First-principles data

With a mean-field microkinetic model on r²SCAN+rVV10//rev-vdW-DF2 (worse than guessing on published processes), we obtain for thermal ALD growth of Rh on the Rh(111) surface by alternating pulses of (η5-C5H5)Rh(C2H4)2 and N2H4 (doses: 10 Pa for 2 s then 100 Pa for 10 s, with 5 s purges) (remark: this model missed its lab check; the model has no sink for the precursor's carbon, so any that stays limits growth; the slab's lower magnetic state isn't used; self-limited growth) a net Rh atom uptake per ALD cycle at 400 °C of 2.1 atoms/nm².